Calculated properties

1. a-In-Zn-O (cation ratio In:Zn = 1:5), O atom (bonded to 4 Zn; 3.05 Å from the defect) at interstitial H (charge +1; as a hydroxyl; nearest metals Zn at 2.3 Å, Zn at 2.3 Å, Zn at 2.6 Å, Zn at 2.6 Å and Zn at 2.7 Å): HSE06 on r2SCAN geometries (remark: such values missed their lab check; a learned potential made the glass) electric quadrupole coupling constant C_Q of the O-17 nucleus -1.20 MHz
2. monoclinic HfO2 (P21/c), vanadium (V, which isn't a vacancy) on Hf's site, charge -2, spin 3/2, about C1 symmetry, nucleus: O with 2 Hf at 1.96 to 2.06 Å and 1 V at 2.04 Å, 2.04 Å from the atom with the most spin: DD-PBE0 on HSE06 geometries Fermi contact hyperfine coupling a<sub>iso</sub> of ¹⁷O 3.09 MHz, ¹⁷O dipolar hyperfine coupling T (A∥ = a<sub>iso</sub> + 2T) -0.67 MHz, ¹⁷O NQCC 0.37 MHz, site spin magnetisation (Voronoi-cell integration) 0.041 electrons
3. wurtzite BeO, Cr hopping between interstitial positions, path: the lowest for long-range travel within one plane, charge +3: DFT-PBEsol (remark: a rival form or path lies close; the supercell may bias an open shell's anisotropy; not checked against measurements) strain derivative of the migration barrier for biaxial strain in the (001) plane (tensile positive) 33 meV/%, min. dE_m/dε over orientations (uniaxial stress ∥ [100], tensile ε > 0) -17 meV/%, highest change in migration barrier per unit tensile strain over all orientations, uniaxial stress along [100] 32 meV/%
4. perovskite BaZrO3 with 1 La for Ba and 1 Li for Ba in 8 formula units, lowest arrangement found, stress-free, space group Pm, pseudocubic axes a ≤ b ≤ c: DFT-PBEsol (remark: not checked against measurements) a-axis lattice constant 4.140 Å, b-axis lattice constant 4.141 Å, c 4.173 Å, V/f.u. 71.55 Å3, mean interoctahedral B–X–B bond angle 165.1 degrees
5. zinc-blende GaAs (#216), Be<sub>Ga</sub>–O<sub>As</sub> pair, charge -1, spin 1/2, about Cs symmetry, nucleus: As with 4 Ga at 2.44 to 2.46 Å, 2.46 Å from the atom with the most spin: DFT-HSE06 (remark: this charge is never the stable one; the isotropic part lacks core polarization; in a test radical the isotropic part was over 25% off the all-electron value) A<sub>iso</sub>(⁷⁵As) 103 MHz, b(⁷⁵As) (anisotropic hf term, A∥ = a + 2b) 18.4 MHz
6. a-In-Ga-O (cation ratio In:Ga = 2:1), O atom (bonded to 2 In and 1 Ga; 3.58 Å from the defect) at an O vacancy (charge +2; the missing O was bonded to 3 In; nearest metals In at 2.3 Å, In at 2.6 Å, Ga at 2.9 Å, In at 3.3 Å and Ga at 3.4 Å): HSE06 on r2SCAN geometries (remark: such values missed their lab check; a learned potential made the glass) electric quadrupole coupling constant C_Q of the O-17 nucleus 5.37 MHz
7. a-In-Zn-O (cation ratio In:Zn = 2:1), Zn atom (bonded to 3 O and 1 H; to 4 O without the defect; 1.67 Å from the defect) at an O vacancy holding one H (charge -1; as H on metal; the missing O was bonded to 2 In and 2 Zn; nearest metals Zn at 2.1 Å, Zn at 2.2 Å, In at 2.5 Å, In at 2.5 Å and In at 3.2 Å): DFT-r2SCAN (remark: not checked against measurements; a learned potential made the glass; the structure isn't a minimum in HSE06; it may ionize in a larger cell; metals trap two of the electrons, and in HSE06 such forms are almost never as stable as charge +1; includes a lasting rearrangement of the glass; without the cell's charged background, about 0.2 eV higher per unit of positive charge; with the core hole its sign may differ) initial-state Zn 1s binding energy relative to the average for zinc in the defect-free film 0.51 eV, initial-state Zn 1s core-level binding energy shift relative to the same atom in the defect-free structure 0.49 eV
8. α-cristobalite SiO<sub>2</sub>(101) slab bearing 4.9 single silanols (≡Si-OH) per square nanometer of surface, band of the O-H stretch of weakly hydrogen-bonded OH bonded to Si (3 modes per cell) at the reacting site after the step O-SiMe3* + Si2Cl6 → O-Si(SiCl3)Cl2* + SiMe3Cl (earlier: SiMe3(NMe2) binds at O-H and loses NMe2 as HNMe2; SiCl3 = trichlorosilyl), cell covering 1.6 square nanometres: rev-vdW-DF2 (remark: such values missed their lab check in r2SCAN+rVV10; the product may have lower forms) intensity-weighted centroid of the harmonic frequencies 3615 1/cm
9. NiSi thermal ALD with alternating Ni(PF<sub>3</sub>)<sub>4</sub> and SiH<sub>2</sub>I<sub>2</sub> pulses, Ni(PF<sub>3</sub>)<sub>4</sub> first, on NiSi(111) with mixed Ni–Si termination, doses: 10 Pa for 2 s then 100 Pa for 10 s, with 5 s purges: a mean-field microkinetic model on RPBE//rev-vdW-DF2 (worse than guessing on published processes) (remark: this model missed its lab check; some by-products' volatility is assumed; no growth of NiSi; that may be false, as this functional puts deposition too far uphill) net growth per cycle (GPC) of Ni at 300 °C 0.0056 atoms/nm², net growth per cycle (GPC) of Si at 300 °C 0.0062 atoms/nm², net growth per cycle (GPC) of Ni at 400 °C 0.00 atoms/nm², net growth per cycle (GPC) of Si at 400 °C 0.043 atoms/nm²
10. single neon atom on a suspended single-layer 1H-MoSe<sub>2</sub> membrane with one selenium atom missing from its upper side, physisorbed above the sheet, at its energy minimum: HSE06-D3(BJ) on r2SCAN+rVV10 geometries theoretical gap between the highest occupied and lowest unoccupied states at Γ for a sheet supercell of 80 atoms 1.59 eV
11. a-Ga-Zn-O (cation ratio Ga:Zn = 1:1), O atom (bonded to 2 Ga and 1 Zn; 3.18 Å from the defect) at an O vacancy (charge 0; the missing O was bonded to 1 Ga and 3 Zn; nearest metals Zn at 1.4 Å, Zn at 1.8 Å, Zn at 2.1 Å, Ga at 2.2 Å and Ga at 3.5 Å): DFT-r2SCAN (remark: not checked against measurements; a learned potential made the glass; with the core hole its sign may differ) initial-state O 1s binding energy relative to the average for oxygen in the defect-free film -0.39 eV, initial-state O 1s core-level binding energy shift relative to the same atom in the defect-free structure 0.08 eV
12. WSi2 (I4/mmm), added Mg atom, having taken the site of one Si, which it pushed off: DFT-r2SCAN μ(Mg) 0 μB, defect relaxation volume 22.4 Å3, shortest Mg-Si interatomic distance 2.24 Å, shortest Mg-W interatomic distance 2.49 Å